| formula | symmetry | system | method | remark | shortest Al-Al distance (among the unstrained crystal's neighbours, at the highest stress) [Å] | longest Al-Al distance (among the unstrained crystal's neighbours, at the highest stress) [Å] | shortest Ti-N distance (among the unstrained crystal's neighbours, at the highest stress) [Å] | longest Ti-N distance (among the unstrained crystal's neighbours, at the highest stress) [Å] | shortest Ti-Al distance (among the unstrained crystal's neighbours, at the highest stress) [Å] | longest Ti-Al distance (among the unstrained crystal's neighbours, at the highest stress) [Å] |
|---|---|---|---|---|---|---|---|---|---|---|
| hexagonal Ti2AlN | P6_3/mmc | MAX-phase structure under uniaxial tensile stress along [2-1-10], lateral and shear stresses relaxed to zero | r2SCAN | past the first instability in r2SCAN | 3.1 | 3.72 | 1.97 | 2.31 | 2.87 | 2.89 |